compound  symmetry  system  theory  result
Bi8Te3  #166  biaxial ε∥ = -1.5%, (0001) plane  r2SCAN  out-of-plane strain normal to (0001) 2.330 %
MnFe6Ge6  #191  uniaxial [11-20] strain of +2%  r2SCAN  magnetic moment per atom 1.31 μB/atom